DFT-PBE predicts that tetragonal SrMn2Si2 (strontium manganese silicide) (I4/mmm) has a maximum on-site magnetic moment of 2.03 μB, a spontaneous magnetization of 0.00 T, a magnitude of the spin polarisation P at the Fermi energy of 0.0 % and an energy change from FM to the most stable non-FM ordering of -12 meV per magnetic atom.